Simulation summary

## 4H-silicon carbide, vacancy-scandium pair (VSi–ScSi), on the quasi-cubic site of Si and the quasi-cubic site of Si, net spin 2 μB at charge -1 and 3 μB at charge -2, in a metastable form at charge -2
HSE06 results
remark: the same atoms are lower as another defect; the spin is unsure; a lower electronic state was found; the pair isn't bound at some charges; the carrier changes its orbital on the way; one vibration describes it poorly; from an extrapolated curve; such barriers missed their lab check, and real ones can be far lower
classical capture barrier from the configuration-coordinate curves (electron capture at charge -1): 0.13 eV

## HZO (Pc, no. 7), hydrogen-carbon pair (H_i–C_O), on the O site with 2 Hf + 1 Zr neighbours at a mean 2.11 Å, net spin 1 μB at charge +2 and 0 μB at charge +1, in a metastable form at charge +1
HISS results
remark: it has rearranged away from the named sites; one charge is never the lowest (negative U); such barriers missed their lab check, and real ones can be far lower
classical capture barrier from the configuration-coordinate curves (electron capture at charge +2): 1.37 eV
Marcus capture barrier (electron capture at charge +2): 1.18 eV

## monoclinic hafnium oxide (P21/c, no. 14), silicon-carbon pair (SiHf–CO), on the O site with 4 Hf neighbours at a mean 2.20 Å, net spin 1 μB at charge +1 and 0 μB at charge 0
HSE06 results
remark: it has rearranged away from the named sites; one charge is never the lowest (negative U); such barriers missed their lab check, and real ones can be far lower
classical capture barrier from the configuration-coordinate curves (electron capture at charge +1): 0.26 eV
Marcus capture barrier (electron capture at charge +1): 0.20 eV

## gallium nitride, phosphorus-calcium pair (PN–CaGa), net spin 1 μB at charge +2 and 0 μB at charge +1, in a metastable form at charge +1
HISS results
remark: it has rearranged away from the named sites; one charge is never the lowest (negative U); such barriers missed their lab check, and real ones can be far lower
classical capture barrier from the configuration-coordinate curves (electron capture at charge +2): 1.51 eV
Marcus capture barrier (electron capture at charge +2): 1.28 eV
Marcus capture barrier (hole capture at charge +1): 0.02 eV

## silicon, iron-gallium pair (Fe_i–Ga_Si), net spin 4 μB at charge +1 and 3 μB at charge 0
HISS results
remark: the carrier changes its orbital on the way; from an extrapolated curve; such barriers missed their lab check, and real ones can be far lower
classical capture barrier from the configuration-coordinate curves (electron capture at charge +1): 2.19 eV
classical capture barrier from the configuration-coordinate curves (hole capture at charge 0): 0.25 eV

## rutile TiO2 (P42/mnm), Pt on Ti's site, net spin 1 μB at charge -1 and 0 μB at charge -2
r²SCAN results
remark: the spin is unsure; depends on the cell's size; such barriers missed their lab check, and real ones can be far lower
classical capture barrier from the configuration-coordinate curves (electron capture at charge -1): 0.04 eV
Marcus capture barrier (electron capture at charge -1): 0.04 eV

## alpha-alumina, platinum at the aluminum position (PtAl), net spin 1 μB at charge -2 and 0 μB at charge -3
HSE06 results
remark: one charge is never the lowest (negative U); such barriers missed their lab check, and real ones can be far lower
classical capture barrier from the configuration-coordinate curves (electron capture at charge -2): 0.03 eV
Marcus capture barrier (electron capture at charge -2): 0.03 eV